First-principles data

rhombohedral germanium telluride, scandium-on-germanium substitution by DD-RSH-CAM -> dNN(Sc–Te) at q = +1 2.92 Å, off-center distance of the Sc dopant, charge state +1 0.33 Å
polar orthorhombic (Pca21) HfO2 with V on 3.12% of the cation sites and N on 1.56% of the anion sites, zero external stress, one Hf31VO63N SQS supercell, one domain, index 1 for the long axis and 3 for the polar axis, pointing along P relative to fluorite by LDA (remark: not checked against measurements) -> piezoelectric constant e33 -1.67 C/m2, piezoelectric constant e31 -1.78 C/m2, piezoelectric constant e32 -1.63 C/m2, piezoelectric constant e15 -0.30 C/m2, piezoelectric constant e24 0.70 C/m2
amorphous InGaZnO4 of low density (5.24 g/cm³), Ga atom (bonded to 4 O; 3.75 Å from the defect) at interstitial H (charge -1; as H on metal; nearest metals In at 1.9 Å, In at 2.1 Å, Ga at 3.1 Å, Ga at 3.1 Å and Zn at 3.4 Å) by r2SCAN (remark: such values missed their lab check; a learned potential made the glass; usually not the lowest form at this charge) -> ⁷¹Ga C_Q -8.9 MHz, asymmetry parameter η of the electric field gradient tensor 0.53
free-standing (0001) film of 4 cation layers cut from layered hexagonal (P63/mmc) GaN, indices in the a, b, c = 3.3, 3.3, 4.7 Å setting, adsorbate-free by HSE06 on r2SCAN+rVV10 geometries (remark: not checked against measurements; the k-mesh can miss a band edge) -> χ (from bulk CBM, face with higher E_vac) 2.65 eV, bulk-referenced electron affinity (lower-vacuum-level side) 2.62 eV